Relaxed structures from a DFT study of these cases:
- an O vacancy with added NH near the interface of amorphous La2O3 on amorphous SiO2
- an O vacancy near the interface of amorphous La2O3 on amorphous SiO2

They can include metastable forms and reference structures, such as a clean host or a free molecule. Learned potentials proposed many of the starting structures, and made any amorphous part.

A periodic cell (HLa36NO123Si35, charge +2), relaxed in r2SCAN:
196
Lattice="11 0 0 0 11 0 0 0 26.0342" pbc="T T T"
Si 1.2 3.955 0.107
O 4.438 5.944 0.121
O 5.81 8.195 0.096
O 0.79 8.203 0.297
La 1.196 0.811 0.387
O 7.275 0.049 0.646
O 9.873 0.381 0.831
La 8.646 2.978 0.753
O 2.659 3.702 0.84
La 10.031 6.551 0.873
O 0.05 3.264 1.03
O 2.862 10.361 0.976
La 2.481 6.893 1.222
O 5.596 3.288 1.817
O 8.717 4.994 2.183
La 7.125 8.93 2.222
O 5.244 10.348 2.293
O 0.614 5.985 2.506
O 9.451 8.348 2.743
O 1.196 0.835 2.78
O 8.646 2.107 2.812
La 6.346 1.314 3.216
La 3.34 3.43 3.197
O 2.638 7.937 3.26
La 3.01 10.374 3.326
La 10.039 10.954 3.285
La 6.786 5.215 3.507
La 10.452 3.822 3.66
O 6.219 7.521 3.733
O 3.956 1.497 4.046
O 7.751 10.465 4.194
La 0.282 7.485 4.255
O 4.457 5.044 4.54
O 1.597 3.432 4.684
O 0.608 9.867 4.91
O 10.328 1.692 5.003
O 6.774 2.589 5.106
La 4.094 7.461 5.092
O 10.541 5.443 5.335
O 7.413 5.66 5.581
La 1.444 1.289 5.655
La 7.575 8.454 5.827
O 3.466 9.781 5.796
O 1.946 7.223 6.107
La 8.388 1.286 6.211
La 5.612 4.05 6.528
La 1.696 4.912 6.615
O 5.526 8.021 6.955
La 1.469 9.299 7.125
O 9.285 7.977 7.248
O 7.508 10.359 7.313
La 9.015 5.561 7.363
O 1.747 2.598 7.522
O 8.846 3.085 7.602
La 5.037 10.36 7.63
O 10.771 0.144 7.75
O 3.764 4.858 7.908
O 5.47 2.11 8.121
O 0.143 5.022 8.285
O 6.667 5.116 8.334
O 2.879 10.599 8.46
La 10.801 2.52 8.942
La 4.971 6.705 9.034
La 9.297 9.828 8.979
La 3.401 2.665 9.21
La 7.317 3.098 9.395
O 2.53 7.48 9.618
O 5.139 9.153 9.719
O 9.02 1.353 9.982
O 9.006 4.724 10.3
La 0.594 5.911 10.356
O 10.74 8.326 10.394
O 1.289 3.585 10.497
La 2.981 9.943 10.691
O 2.759 1.189 10.905
N 2.946 7.129 10.97
O 6.084 6.577 11.176
O 8.442 9.852 11.308
O 4.24 3.778 11.394
O 6.597 2.405 11.582
H 2.279 7.597 11.614
La 6.397 8.855 11.712
La 8.596 1.138 12.189
La 8.104 5.375 12.22
O 4.865 10.544 12.332
Si 5.402 3.152 12.362
La 2.008 2.627 12.47
La 10.219 8.746 12.576
O 10.579 6.211 12.695
La 4.283 6.015 12.795
O 1.606 9.588 12.881
O 0.072 1.415 12.973
O 5.957 4.425 13.192
O 1.898 5.016 13.171
O 4.601 2.071 13.318
O 8.851 3.343 13.271
O 8.141 7.683 13.351
Si 4.723 0.463 13.634
Si 0.547 5.585 13.854
O 5.647 7.678 13.882
O 9.479 10.683 13.936
O 3.29 0.179 14.335
Si 2.066 10.099 14.342
Si 10.625 0.728 14.391
O 6.047 0.272 14.58
Si 7.091 7.737 14.609
O 10.752 4.458 14.721
Si 9.471 3.436 14.752
O 0.945 6.813 14.883
O 0.859 10.916 15.094
O 2.598 8.815 15.197
O 10.002 1.978 15.272
O 3.519 6.271 15.388
O 7.271 9.105 15.469
O 7.439 6.504 15.609
O 8.291 4.021 15.726
Si 2.249 7.325 15.685
Si 6.645 10.522 15.904
O 5.645 4.723 16.188
Si 7.247 5.09 16.359
O 7.774 0.428 16.635
Si 4.226 5.364 16.602
O 5.414 10.316 16.934
O 3.111 4.246 16.968
O 2.079 7.345 17.292
O 0.92 2.863 17.73
O 4.446 6.391 17.837
Si 8.232 1.169 17.993
O 7.59 5.179 17.955
O 9.84 1.335 18.113
O 7.517 2.613 18.155
Si 2.327 3.513 18.181
Si 3.3 7.424 18.37
O 3.865 8.91 18.494
Si 5.12 9.905 18.462
O 3.325 2.365 18.713
Si 10.705 2.543 18.761
O 9.715 3.823 18.94
Si 8.097 3.947 18.881
O 6.442 9.175 19.101
O 4.742 0.222 19.328
O 7.777 0.371 19.311
O 1.881 4.553 19.349
O 2.8 6.946 19.807
Si 3.677 1.295 19.866
Si 7.503 9.979 20.031
O 0.315 2.17 20.229
O 2.35 0.514 20.372
O 7.538 4.051 20.403
O 8.925 9.272 20.352
Si 2.419 5.543 20.497
Si 1.018 1.031 21.147
O 4.297 2.16 21.105
O 3.737 4.824 21.093
O 0.225 8.249 21.207
O 10.936 10.851 21.307
Si 10.158 9.448 21.406
O 6.695 10.297 21.397
O 1.377 5.939 21.685
Si 4.295 3.563 21.904
Si 7.349 3.836 21.98
Si 1.229 7.478 22.212
O 2.754 8.092 22.219
O 5.78 3.913 22.401
O 7.868 2.38 22.52
O 1.546 1.622 22.574
O 8.078 5.017 22.805
O 9.499 9.361 22.878
Si 6.175 10.117 22.874
O 4.629 9.691 23.115
O 3.413 3.413 23.276
Si 3.757 8.346 23.433
O 7.04 8.99 23.637
O 6.266 0.531 23.672
O 0.721 7.712 23.733
Si 2.366 2.258 23.817
O 4.78 7.159 23.811
Si 7.426 1.668 23.912
Si 8.588 8.696 23.996
O 8.809 7.123 24.206
Si 8.16 5.626 24.293
O 8.703 0.9 24.591
O 0.821 10.305 24.674
O 3.272 1.389 24.847
O 1.246 2.988 24.774
O 2.917 8.626 24.815
Si 1.212 8.798 24.888
O 6.859 2.705 24.993
O 6.664 5.807 24.966
O 9.065 4.851 25.337
Si 5.45 6.87 25.29
O 8.888 9.33 25.467
La 4.822 3.658 25.712
O 1.012 5.506 25.849
Si 8.686 10.899 25.909
La 4.745 10.466 25.974

A periodic cell (HLa36NO123Si35, charge +2), relaxed in r2SCAN:
196
Lattice="11 0 0 0 11 0 0 0 26.0342" pbc="T T T"
Si 1.209 3.944 0.114
O 4.427 5.933 0.102
O 5.803 8.181 0.093
O 0.787 8.197 0.292
La 1.204 0.798 0.393
O 7.276 0.038 0.649
La 8.647 2.973 0.744
O 9.879 0.367 0.819
O 2.663 3.682 0.854
La 10.034 6.543 0.871
O 0.051 3.257 1.031
O 2.869 10.341 0.981
La 2.487 6.897 1.214
O 5.606 3.274 1.815
O 8.724 4.986 2.194
La 7.123 8.903 2.238
O 5.251 10.326 2.297
O 0.622 5.976 2.499
O 9.461 8.335 2.733
O 1.196 0.808 2.788
O 8.648 2.085 2.786
La 6.359 1.306 3.207
La 3.366 3.425 3.214
O 2.643 7.925 3.261
La 3.023 10.367 3.332
La 10.029 10.938 3.27
La 6.829 5.181 3.568
La 10.47 3.808 3.65
O 6.237 7.5 3.756
O 3.99 1.482 4.028
La 0.29 7.464 4.245
O 7.759 10.456 4.202
O 4.462 5.037 4.583
O 1.606 3.41 4.681
O 0.585 9.846 4.922
O 10.308 1.703 4.971
O 6.808 2.682 5.054
La 4.11 7.461 5.092
O 10.56 5.433 5.341
O 7.451 5.714 5.633
La 1.406 1.26 5.66
O 3.459 9.751 5.799
La 7.598 8.457 5.873
O 1.957 7.206 6.117
La 8.384 1.297 6.206
La 5.642 4.06 6.56
La 1.736 4.889 6.609
O 5.534 8.01 6.974
La 1.426 9.258 7.113
O 9.341 8.005 7.316
O 7.489 10.375 7.312
La 9.058 5.576 7.391
O 1.794 2.578 7.511
O 10.703 0.301 7.641
O 8.842 3.094 7.618
La 5.006 10.302 7.669
O 3.781 4.815 7.933
O 5.523 2.128 8.139
O 0.184 4.972 8.292
O 6.694 5.124 8.373
O 2.808 10.566 8.434
La 10.826 2.478 8.884
La 9.344 9.94 9.001
La 4.96 6.686 9.056
La 3.431 2.602 9.205
La 7.344 3.125 9.421
O 2.499 7.325 9.64
O 5.056 9.098 9.722
O 9.053 1.366 10.002
O 9.066 4.818 10.326
La 0.679 5.706 10.414
O 0.116 8.995 10.393
O 1.321 3.537 10.496
La 2.717 9.869 10.672
O 2.698 1.141 10.891
N 2.932 7.044 10.998
O 6.076 6.574 11.203
O 8.421 9.838 11.28
O 4.247 3.732 11.387
O 6.589 2.329 11.573
H 2.26 7.514 11.635
La 6.332 8.884 11.699
La 8.611 1.141 12.201
La 8.11 5.429 12.237
Si 5.413 3.108 12.351
O 4.749 10.485 12.362
La 2.054 2.562 12.494
La 10.268 8.84 12.535
O 10.602 6.287 12.661
La 4.309 5.989 12.814
O 0.094 1.421 13.008
O 1.592 9.615 12.986
O 1.851 4.986 13.132
O 8.849 3.35 13.246
O 5.98 4.385 13.166
O 4.601 2.04 13.315
O 8.154 7.717 13.331
Si 4.695 0.429 13.648
Si 0.533 5.615 13.831
O 5.657 7.671 13.883
O 9.504 10.69 13.953
O 3.283 0.212 14.418
Si 10.633 0.748 14.427
Si 2.063 10.129 14.437
O 6.048 0.235 14.555
Si 7.111 7.748 14.593
Si 9.451 3.458 14.735
O 10.694 4.526 14.703
O 0.968 6.829 14.86
O 0.854 10.96 15.175
O 9.993 2.011 15.274
O 2.593 8.843 15.289
O 3.516 6.279 15.389
O 7.285 9.098 15.48
O 7.46 6.498 15.577
O 8.259 4.009 15.705
Si 2.247 7.33 15.704
Si 6.646 10.514 15.896
O 5.638 4.738 16.169
Si 7.241 5.097 16.344
O 7.766 0.44 16.617
Si 4.221 5.368 16.602
O 5.415 10.311 16.926
O 3.109 4.245 16.961
O 2.066 7.303 17.311
O 0.92 2.859 17.727
O 4.447 6.386 17.841
O 7.586 5.18 17.939
Si 8.224 1.171 17.982
O 9.832 1.337 18.105
O 7.51 2.615 18.15
Si 2.324 3.515 18.179
Si 3.296 7.413 18.378
O 3.853 8.904 18.479
Si 5.11 9.899 18.453
O 3.325 2.373 18.717
Si 10.699 2.543 18.755
O 9.712 3.827 18.923
Si 8.093 3.95 18.87
O 6.427 9.167 19.101
O 4.73 0.217 19.315
O 7.765 0.363 19.291
O 1.873 4.562 19.34
O 2.814 6.941 19.822
Si 3.672 1.293 19.861
Si 7.492 9.976 20.023
O 0.303 2.172 20.225
O 8.916 9.273 20.346
O 2.34 0.518 20.362
O 7.541 4.054 20.395
Si 2.413 5.537 20.499
Si 1.01 1.032 21.142
O 4.3 2.145 21.105
O 3.722 4.803 21.095
O 0.213 8.247 21.203
O 10.931 10.85 21.299
Si 10.149 9.448 21.399
O 6.689 10.305 21.39
O 1.368 5.937 21.683
Si 4.294 3.548 21.904
Si 7.349 3.829 21.971
Si 1.219 7.477 22.209
O 2.742 8.094 22.216
O 5.78 3.91 22.388
O 7.863 2.37 22.509
O 1.542 1.621 22.57
O 8.081 5.004 22.801
O 9.49 9.366 22.872
Si 6.167 10.118 22.866
O 4.62 9.69 23.103
O 3.42 3.394 23.28
Si 3.751 8.345 23.425
O 7.032 8.99 23.628
O 6.258 0.529 23.669
O 0.71 7.711 23.73
Si 2.366 2.243 23.818
O 4.777 7.159 23.8
Si 7.423 1.663 23.905
Si 8.58 8.694 23.986
O 8.802 7.119 24.184
Si 8.157 5.623 24.285
O 8.696 0.893 24.588
O 0.821 10.303 24.672
O 3.269 1.367 24.845
O 1.253 2.978 24.78
O 2.912 8.62 24.81
Si 1.207 8.794 24.884
O 6.859 2.705 24.983
O 6.658 5.802 24.953
O 9.062 4.856 25.336
Si 5.444 6.862 25.278
O 8.882 9.321 25.459
La 4.822 3.647 25.718
O 1.024 5.495 25.851
Si 8.684 10.889 25.905
La 4.752 10.45 25.978

A periodic cell (HLa36NO123Si35, charge +1, net moment 1 μB), relaxed in r2SCAN:
196
Lattice="11 0 0 0 11 0 0 0 26.0342" pbc="T T T"
O 4.582 5.762 0.045
La 4.91 10.451 0.047
Si 1.368 3.881 0.069
O 5.731 8.096 0.281
O 0.943 8.189 0.356
La 1.34 0.853 0.473
O 7.41 10.83 0.572
La 8.721 2.967 0.749
O 9.972 0.432 0.815
O 2.738 3.335 0.826
O 0.122 3.309 0.935
La 10.348 6.411 0.863
O 3.035 10.457 1.111
La 2.824 7.04 1.381
O 6.087 3.242 1.528
O 8.78 4.983 2.164
La 7.255 8.979 2.442
O 5.401 10.56 2.447
O 0.921 6.098 2.571
O 9.544 8.37 2.609
La 6.457 5.295 2.749
O 8.604 2.025 2.839
O 4.106 5.724 2.939
O 1.295 0.889 2.959
La 10.052 0.019 3.281
La 2.719 3.82 3.298
La 6.359 1.536 3.419
O 2.748 8.306 3.4
La 3.17 10.624 3.474
O 6.431 7.463 3.998
O 4.035 2.171 4.096
La 9.635 3.906 4.177
La 0.208 7.574 4.191
O 7.923 10.286 4.368
O 6.941 3.98 4.523
O 0.982 3.669 4.835
La 4.056 7.131 4.945
O 10.112 1.649 5.031
O 0.33 9.826 5.008
O 3.575 4.917 5.614
O 9.992 5.805 5.607
O 6.245 1.323 5.814
La 1.244 1.502 5.758
La 7.508 8.498 6.029
O 1.819 7.365 6.067
O 3.003 10.725 6.098
La 5.317 3.469 6.175
La 8.456 0.998 6.439
La 1.406 5.128 6.715
O 5.373 8.158 6.808
La 1.364 9.394 7.072
La 4.984 10.646 7.546
O 8.721 3.086 7.572
O 7.405 10.289 7.625
O 1.551 2.811 7.679
O 10.688 0.233 7.779
La 8.786 5.607 7.768
O 8.946 7.93 7.815
O 6.188 4.939 8.048
O 5.005 2.006 8.296
O 10.891 5.197 8.564
O 3.124 9.223 8.629
O 2.871 5.488 8.865
La 4.744 6.891 8.962
La 10.607 2.719 9.121
La 9.319 9.847 9.186
La 3.197 3.046 9.343
La 7.012 2.98 9.259
O 5.044 9.326 9.736
O 8.883 1.353 10.035
O 8.522 4.585 10.117
La 1.105 6.065 10.403
O 0.173 8.776 10.524
O 2.509 1.245 10.741
O 1.131 3.713 10.702
La 2.69 9.898 10.887
O 6.085 6.659 11.07
N 3.127 7.399 11.344
O 8.408 9.805 11.414
O 6.473 2.329 11.539
O 4.143 3.782 11.533
La 6.255 8.851 11.739
La 8.033 5.39 12.113
H 2.474 7.652 12.111
La 8.489 1.146 12.228
Si 5.373 3.135 12.395
O 4.699 10.546 12.431
La 1.964 2.604 12.529
O 10.672 6.29 12.622
La 10.245 8.795 12.669
La 4.262 6.024 12.901
O 0.015 1.452 13.01
O 6.039 4.404 13.139
O 1.54 9.734 13.101
O 8.825 3.38 13.213
O 1.911 5.007 13.257
O 4.586 2.082 13.4
O 8.162 7.63 13.353
Si 4.69 0.474 13.729
Si 0.542 5.638 13.84
O 5.678 7.71 13.917
O 9.481 10.705 14.015
Si 10.582 0.801 14.447
O 3.307 0.239 14.547
O 6.083 0.277 14.579
Si 7.136 7.747 14.615
Si 2.029 10.223 14.552
Si 9.41 3.507 14.706
O 10.666 4.556 14.689
O 0.932 6.865 14.898
O 0.835 0.107 15.243
O 9.926 2.066 15.277
O 3.494 6.371 15.436
O 2.49 8.915 15.403
O 7.363 9.134 15.433
O 8.216 4.056 15.674
O 7.441 6.563 15.683
Si 2.196 7.379 15.765
Si 6.689 10.513 15.897
O 5.613 4.786 16.161
Si 7.218 5.125 16.364
Si 4.207 5.427 16.617
O 7.783 0.42 16.673
O 5.439 10.24 16.889
O 3.091 4.31 16.968
O 2.054 7.323 17.379
O 0.95 2.899 17.741
O 4.458 6.417 17.87
Si 8.264 1.151 18.03
O 7.574 5.153 17.956
O 9.873 1.34 18.108
O 7.536 2.588 18.191
Si 2.361 3.538 18.192
Si 3.307 7.435 18.424
Si 5.171 9.881 18.438
O 3.888 8.919 18.523
O 3.392 2.381 18.638
Si 10.732 2.551 18.761
O 9.734 3.827 18.926
Si 8.112 3.939 18.889
O 6.505 9.155 19.052
O 4.827 0.235 19.258
O 7.849 0.335 19.351
O 1.954 4.541 19.408
Si 3.755 1.308 19.789
O 2.848 6.947 19.867
Si 7.589 9.903 20.01
O 0.354 2.168 20.218
O 2.42 0.532 20.272
O 9.031 9.193 20.252
O 7.578 4.068 20.41
Si 2.504 5.532 20.557
O 4.392 2.164 21.016
Si 1.089 1.001 21.082
O 3.851 4.826 21.101
O 0.328 8.2 21.226
O 0.032 10.795 21.17
Si 10.249 9.4 21.329
O 6.81 10.117 21.407
O 1.488 5.925 21.768
Si 4.386 3.528 21.879
Si 7.436 3.812 21.992
Si 1.334 7.478 22.275
O 2.862 8.085 22.276
O 5.864 3.844 22.413
O 1.62 1.532 22.522
O 8.012 2.358 22.467
O 8.139 5.002 22.812
O 9.548 9.401 22.776
Si 6.307 10.071 22.906
O 4.756 9.674 23.141
O 3.475 3.328 23.209
Si 3.873 8.349 23.488
O 6.392 0.535 23.594
Si 2.441 2.167 23.771
O 0.819 7.763 23.781
O 7.173 9.006 23.759
Si 7.574 1.64 23.865
O 4.906 7.167 23.853
O 9.006 7.113 24.05
Si 8.758 8.689 23.962
Si 8.322 5.652 24.278
O 8.819 0.845 24.557
O 1.341 2.945 24.703
O 3.366 1.305 24.785
O 0.969 10.335 24.765
O 7.01 2.701 24.915
O 3.044 8.653 24.866
O 6.888 5.931 25.026
Si 1.336 8.818 24.967
O 9.242 4.856 25.291
Si 5.548 6.816 25.33
O 9.187 9.299 25.396
La 4.879 3.486 25.671
O 1.391 5.458 25.907
Si 8.847 10.831 25.874

A periodic cell (HLa36NO123Si35, charge +5, net moment 1 μB), relaxed in r2SCAN:
196
Lattice="11 0 0 0 11 0 0 0 26.0342" pbc="T T T"
Si 1.192 3.977 0.071
O 4.45 5.914 0.081
O 5.839 8.145 0.139
O 0.85 8.232 0.309
La 1.228 0.844 0.375
O 7.28 0.031 0.705
La 8.683 3.011 0.742
La 10.089 6.579 0.744
O 2.661 3.774 0.797
O 9.854 0.478 0.908
O 0.061 3.3 1.038
O 2.918 10.421 0.974
La 2.53 6.874 1.145
O 5.514 3.328 1.84
O 8.779 5.107 2.093
La 7.204 8.829 2.205
O 5.282 10.209 2.331
O 0.676 5.979 2.469
O 1.298 0.921 2.832
O 9.571 8.498 2.818
La 6.279 1.2 3.05
O 8.369 2.4 2.984
La 3.333 3.586 3.096
O 2.762 7.91 3.225
La 3.034 10.31 3.296
La 10.123 10.912 3.308
La 6.835 5.02 3.351
La 10.456 3.955 3.613
O 6.504 7.396 3.882
O 7.831 10.551 4.038
O 3.912 1.577 4.067
La 0.414 7.522 4.18
O 4.572 5.032 4.499
O 1.633 3.594 4.66
O 0.727 9.911 4.872
O 10.358 1.745 4.997
La 4.24 7.449 5.057
O 7.564 4.256 5.348
O 10.521 5.571 5.288
O 5.87 1.618 5.405
La 1.576 1.424 5.478
O 3.571 9.871 5.745
La 7.705 8.744 5.753
La 8.238 1.667 5.869
O 2.058 7.263 6.076
La 5.434 3.858 6.501
La 1.669 4.998 6.682
O 5.681 8.141 6.838
La 8.98 5.455 7.139
La 1.655 9.397 7.067
O 7.651 10.639 7.172
O 9.089 7.937 7.309
O 1.836 2.629 7.451
La 5.143 10.619 7.456
O 8.904 2.983 7.649
O 3.813 4.994 7.867
O 10.963 10.934 8.015
O 6.732 5.098 8.095
O 5.434 2.187 8.294
O 0.001 4.973 8.263
O 3.072 10.716 8.474
La 10.835 2.229 8.803
La 5.243 6.766 8.849
La 9.18 9.872 8.923
La 3.365 2.744 9.287
La 7.37 3.133 9.425
O 2.462 7.678 9.444
O 5.274 9.151 9.697
O 8.978 1.338 10.019
H 0.648 8.258 10.07
O 10.738 8.154 10.369
O 1.131 3.386 10.501
O 8.895 4.796 10.511
La 0.122 5.48 10.516
N 2.792 7.033 10.47
La 3.211 10.109 10.704
O 2.859 1.25 10.986
O 5.938 6.567 11.156
O 8.568 9.767 11.326
O 4.128 3.831 11.482
O 6.604 2.622 11.649
La 6.474 8.825 11.711
La 8.562 1.136 12.229
O 5.06 10.631 12.303
Si 5.322 3.221 12.424
La 7.924 5.325 12.503
La 1.961 2.594 12.564
La 4.164 6.076 12.77
O 10.374 6.184 12.837
La 10.192 8.731 12.751
O 1.64 9.514 12.759
O 0.04 1.34 12.976
O 1.745 5.065 12.985
O 8.889 3.296 13.325
O 5.778 4.502 13.313
O 4.591 2.085 13.352
O 8.091 7.721 13.398
Si 4.774 0.48 13.642
O 5.604 7.657 13.848
Si 0.478 5.569 13.876
O 9.434 10.645 13.972
O 3.292 0.119 14.195
Si 2.097 10.01 14.234
Si 10.62 0.661 14.41
O 6.042 0.299 14.64
O 10.835 4.358 14.75
Si 7.015 7.741 14.652
Si 9.514 3.381 14.814
O 0.943 6.787 14.869
O 0.863 10.776 15.002
O 2.659 8.727 15.062
O 10.04 1.912 15.307
O 3.506 6.184 15.356
O 7.177 9.088 15.523
O 7.389 6.45 15.562
O 8.325 4.026 15.729
Si 2.273 7.282 15.66
Si 6.618 10.536 15.973
O 5.652 4.662 16.23
Si 7.242 5.06 16.39
Si 4.228 5.314 16.613
O 7.788 0.406 16.668
O 3.102 4.219 16.99
O 5.386 10.364 16.994
O 2.099 7.371 17.253
O 0.912 2.863 17.757
O 4.443 6.392 17.802
Si 8.238 1.163 18.029
O 7.608 5.177 17.969
O 9.843 1.335 18.131
O 7.52 2.61 18.163
Si 2.333 3.478 18.212
Si 3.305 7.423 18.359
O 3.871 8.902 18.515
Si 5.118 9.905 18.519
O 3.329 2.315 18.71
Si 10.701 2.54 18.794
Si 8.093 3.939 18.907
O 9.708 3.817 18.983
O 6.452 9.17 19.125
O 7.789 0.369 19.349
O 4.756 0.2 19.416
O 1.918 4.502 19.405
O 2.781 6.93 19.782
Si 3.674 1.282 19.896
Si 7.522 9.965 20.049
O 0.31 2.16 20.256
O 2.35 0.5 20.403
O 7.499 4.037 20.418
O 8.937 9.251 20.377
Si 2.446 5.538 20.511
O 4.278 2.182 21.124
O 3.793 4.871 21.118
Si 1.013 1.017 21.161
O 0.239 8.241 21.23
O 10.934 10.842 21.345
Si 10.167 9.434 21.425
O 6.736 10.278 21.434
O 1.418 5.938 21.715
Si 4.303 3.583 21.913
Si 7.349 3.849 21.997
Si 1.258 7.479 22.218
O 2.784 8.104 22.223
O 5.786 3.883 22.475
O 1.543 1.61 22.592
O 7.91 2.421 22.577
O 8.072 5.066 22.786
O 9.518 9.344 22.913
Si 6.208 10.143 22.902
O 4.661 9.712 23.157
O 3.397 3.443 23.284
Si 3.796 8.351 23.422
O 6.276 0.569 23.694
O 7.062 9.057 23.744
Si 2.363 2.267 23.805
O 4.831 7.175 23.81
O 0.761 7.733 23.751
Si 7.452 1.686 23.942
Si 8.613 8.723 24.051
Si 8.176 5.628 24.282
O 8.808 7.142 24.294
O 8.713 0.908 24.646
O 0.858 10.334 24.711
O 1.23 2.977 24.779
O 2.963 8.637 24.823
O 3.285 1.427 24.859
Si 1.256 8.822 24.886
O 6.687 5.772 24.982
O 6.897 2.702 25.064
O 9.099 4.825 25.298
Si 5.484 6.849 25.282
O 8.946 9.351 25.535
La 4.814 3.647 25.593
O 0.999 5.525 25.79
La 4.77 10.412 25.915
Si 8.701 10.92 25.965

A periodic cell (HLa36NO123Si35, charge +6), relaxed in r2SCAN:
196
Lattice="11 0 0 0 11 0 0 0 26.0342" pbc="T T T"
O 5.759 8.152 0.139
O 4.434 5.889 0.16
La 1.224 0.761 0.338
O 0.722 8.242 0.258
La 10.279 6.296 0.488
O 7.255 0.017 0.609
La 8.659 2.941 0.721
O 2.737 3.41 0.668
O 9.815 0.455 0.878
O 0.082 3.406 0.956
O 2.923 10.258 0.963
La 2.594 7.147 1.077
O 5.686 3.424 1.761
O 8.912 5.138 1.995
La 7.235 8.916 2.121
O 0.813 6.076 2.369
O 5.343 10.254 2.404
O 1.244 0.822 2.696
La 3.437 3.733 2.935
O 8.407 2.52 2.971
La 6.24 1.299 3.224
O 2.85 8.02 3.195
La 7.02 4.992 3.269
O 9.453 8.65 3.3
La 3.057 10.441 3.265
La 10.153 0.017 3.355
La 10.591 4.019 3.533
O 3.855 1.736 3.72
O 6.593 7.402 3.729
La 0.468 7.614 4.123
O 7.835 10.769 4.126
O 4.788 5.075 4.434
O 1.782 3.761 4.591
La 4.408 7.357 4.772
O 10.525 1.856 4.93
O 0.795 9.959 4.935
O 10.623 5.658 5.22
La 1.799 1.573 5.38
O 7.727 4.271 5.364
La 7.884 8.869 5.537
O 6.101 1.705 5.626
La 8.437 1.799 5.928
O 3.405 10.72 5.944
O 2.269 7.33 6.005
La 5.567 3.889 6.435
O 5.685 8.418 6.492
La 1.704 5.109 6.635
La 9.062 5.532 7.053
La 1.865 9.384 7.059
O 7.813 10.704 7.224
La 5.304 0.002 7.262
O 9.046 7.968 7.279
O 1.871 2.622 7.534
O 9.19 3.03 7.804
O 3.87 5.049 7.769
O 6.792 5.237 8.026
O 0.087 5.435 8.224
O 5.424 2.3 8.394
La 5.392 7.134 8.398
O 3.686 9.645 8.688
La 8.882 9.561 9.017
O 0.581 10.42 8.961
La 0.098 1.935 9.091
La 3.458 3.174 9.251
La 7.552 3.251 9.425
O 6.805 8.45 9.64
O 2.568 6.888 9.719
H 0.2 8.907 9.965
O 9.076 1.471 10.181
La 0.018 5.685 10.437
O 2.453 1.356 10.569
O 1.045 3.611 10.57
O 8.753 5.012 10.634
O 10.816 8.228 10.566
La 2.536 10.179 10.577
N 3.063 6.835 10.834
O 4.288 7.258 10.93
O 8.486 9.877 11.529
O 4.108 3.903 11.552
O 6.674 2.745 11.659
La 6.434 8.926 11.785
O 4.866 10.645 12.128
La 8.573 1.153 12.319
Si 5.356 3.272 12.414
La 1.925 2.63 12.479
La 8.097 5.218 12.75
La 10.156 8.751 12.88
O 1.557 9.507 12.903
O 10.453 6.176 12.956
O 0.126 1.333 13.082
La 3.97 5.969 13.226
O 4.627 2.076 13.273
O 5.793 4.559 13.316
O 9.084 3.273 13.411
O 1.765 4.928 13.398
O 8.037 7.681 13.383
Si 4.719 0.452 13.519
O 5.581 7.558 13.82
Si 0.451 5.583 14.103
O 9.48 10.679 14.095
O 3.259 0.163 14.158
Si 2.082 10.05 14.337
O 6.002 0.142 14.49
Si 10.671 0.687 14.524
Si 6.982 7.675 14.649
Si 9.521 3.378 14.971
O 0.923 6.879 15
O 10.672 4.531 15.065
O 2.671 8.793 15.197
O 0.899 10.822 15.161
O 10.1 1.937 15.429
O 7.372 6.369 15.53
O 7.129 9.02 15.513
O 3.454 6.284 15.571
O 8.153 3.915 15.701
Si 2.212 7.391 15.84
Si 6.51 10.464 15.917
O 5.547 4.703 16.282
Si 7.161 5.01 16.409
O 7.617 0.371 16.665
Si 4.145 5.326 16.784
O 5.231 10.245 16.875
O 2.999 4.232 17.046
O 2.027 7.443 17.422
O 0.834 2.809 17.752
Si 8.129 1.113 18.024
O 7.576 5.136 17.963
O 4.364 6.357 17.996
O 9.74 1.272 18.081
O 7.429 2.571 18.146
Si 2.228 3.447 18.247
Si 3.235 7.419 18.53
Si 5.076 9.877 18.453
O 3.267 2.315 18.715
O 3.84 8.88 18.66
Si 10.62 2.445 18.776
Si 8.027 3.881 18.905
O 9.635 3.726 18.992
O 6.455 9.159 18.962
O 4.766 0.221 19.291
O 7.733 0.345 19.377
O 1.792 4.461 19.438
Si 3.652 1.234 19.847
O 2.675 6.877 19.91
Si 7.478 9.892 19.99
O 0.252 2.029 20.212
O 2.34 0.41 20.315
O 8.896 9.182 20.303
O 7.398 4.006 20.39
Si 2.353 5.444 20.577
Si 0.996 0.892 21.094
O 4.266 2.086 21.099
O 3.712 4.755 21.118
O 0.152 8.098 21.209
O 10.941 10.699 21.279
Si 10.115 9.328 21.372
O 6.626 10.072 21.358
O 1.349 5.827 21.802
Si 4.259 3.476 21.905
Si 7.286 3.817 21.971
Si 1.176 7.388 22.23
O 2.689 8.046 22.247
O 1.537 1.492 22.51
O 7.898 2.405 22.526
O 5.731 3.812 22.475
O 7.964 5.079 22.722
O 9.439 9.276 22.85
Si 6.164 10.039 22.856
O 4.612 9.643 23.164
O 3.378 3.302 23.281
Si 3.714 8.303 23.434
O 6.297 0.492 23.583
O 0.641 7.672 23.748
O 7.011 8.963 23.723
Si 2.345 2.103 23.751
Si 7.452 1.624 23.871
O 4.727 7.116 23.856
Si 8.571 8.663 24.023
Si 8.104 5.588 24.232
O 8.779 7.081 24.288
O 8.728 0.865 24.567
O 0.757 10.317 24.627
O 1.207 2.829 24.709
O 3.249 1.207 24.765
O 2.848 8.613 24.803
Si 1.142 8.812 24.828
O 6.874 2.61 25.007
O 6.636 5.753 24.977
O 9.041 4.704 25.167
Si 5.431 6.827 25.313
La 4.866 3.653 25.524
O 8.915 9.319 25.491
O 1.309 5.424 25.692
La 4.769 10.454 25.873
Si 8.691 10.898 25.896
Si 1.319 3.86 26.011
